With HSE06, we obtain for Sr10Mg5W2Mo3O30 [C2/m] a computed band gap of 3.57 eV. With HSE06, we obtain for BiAuSe2 [R-3m] a computed band gap of 1.25 eV. Calculations on Ra2NiNpO6 [Fm-3m] with r²SCAN+U yield a computed band gap of 2.31 eV. With r²SCAN, we obtain for LiZrRuSb [F-43m] a computed band gap of 1.48 eV. With r²SCAN+rVV10, we obtain for FrLiTe [P4/nmm] a computed band gap of 2.39 eV. Calculations on CaTiF6 [R-3] with HSE06 yield a computed band gap of 7.19 eV. Calculations on Li15Ge4 [I-43d] with r²SCAN yield a computed band gap of 0.00 eV. Calculations on SnGeSe2 [P21/m] with HSE06 yield a computed band gap of 0.19 eV. Calculations on PdBr3F [C2/m] with HSE06 yield a computed band gap of 0.00 eV. Calculations on YSiBO5 [P31] with HSE06 yield a computed band gap of 7.20 eV. Calculations on ZnVO3 [P-1] with r²SCAN+U yield a computed band gap of 1.43 eV. With HSE06, we obtain for AgSnTeS4 [Imma] a computed band gap of 0.00 eV. With GW (G0W0 from r²SCAN), we obtain for Mg2TaN3 [C2/m] a computed band gap of 2.32 eV. Calculations on Mn3Rh2Te8 [C2/m] with HSE06 yield a computed band gap of 0.00 eV. With r²SCAN+rVV10, we obtain for Ba2HCl3 [Ibam] a computed band gap of 4.47 eV. Calculations on HgV4Cl8 [C2/m] with HSE06 yield a computed band gap of 3.21 eV. Calculations on C9H4S4 [C2/c] with HSE06 yield a computed band gap of 2.71 eV. Calculations on Sr2ScInS5 [Cmc21] with HSE06 yield a computed band gap of 2.83 eV. With HSE06, we obtain for Ba4AsP2 [I-42d] a computed band gap of 0.00 eV. With HSE06, we obtain for O′3-type Na3Co2SbO6 a computed band gap of 2.99 eV. With r²SCAN+rVV10, we obtain for Cs2Ag2ThSe4 [C2/m] a computed band gap of 1.53 eV. Calculations on WSe2 [C2/m] with HSE06 yield a computed band gap of 0.00 eV. When WSe2 (P63/mmc) is measured, the band gap is 1.22 eV (indirect). Calculations on La3CuO2S3 [Pnma] with HSE06 yield a computed band gap of 1.83 eV. With HSE06, we obtain for Cs2RaP2O6 [R-3m] a computed band gap of 5.76 eV. Calculations on Ce2CmO6 [P-3m1] with HSE06 yield a computed band gap of 0.57 eV. With HSE06, we obtain for InF4 [C2/m] a computed band gap of 6.51 eV. With HSE06, we obtain for C11H8F7N2O3PS [Pc] a computed band gap of 4.07 eV. With HSE06, we obtain for rock-salt TaN a computed band gap of 0.00 eV. Experimentally, it has a band gap of 0 eV (NaCl type, a metal, no gap). With r²SCAN, we obtain for MgMnPt2 [I4/mmm] a computed band gap of 0.00 eV. Calculations on Ta2OTe4Br10 [P-1] with HSE06 yield a computed band gap of 1.32 eV. With HSE06, we obtain for Ba4AuAsI2 [P2/m] a computed band gap of 0.00 eV. Calculations on Eu2ZnNiO6 [P2_1/c] with HSE06 yield a computed band gap of 2.40 eV.